First-principles data

With HSE12, we obtain for orthorhombic ordered Sn0.125Si0.875 (Pmm2) (at 1.5 GPa) a theoretical direct gap Eg,dir of 1.118 eV. Calculations on tetragonal ZrBa2GeO6 (P4/mmm) with DD-r2SCANH yield a theoretical E_gap of 4.14 eV.